First-principles data

Task: estimate the HSE06 result for H interstitial (H_i) near the interface, o-Hf0.5Zr0.5O2(100) on a-Al2O3 (1.4 Å into the orthorhombic Hf0.5Zr0.5O2 from interface 1, bonded to 1 O + 1 Zr at charge +1, bonded to 2 Hf + 1 Zr at charge -2) (remark: one site in one model; a metastable level; the H stays a proton, with its electrons on the stack's own atoms; this method missed its lab check; includes rebonding).
Answer: vertical level for charge 0 → +1 above the VBM of orthorhombic Hf0.5Zr0.5O2 3.94 eV, structural relaxation energy after vertical charging, q = 0 to q = +1 1.42 eV and ΔQ (+1/0) 6.0 amu^½ Å